## Sr₃LaCr₂O₈ in Amm2
r2SCAN+U results
ΔE_hull: 0.0 meV per atom
D_calc: 5.75 g cm⁻³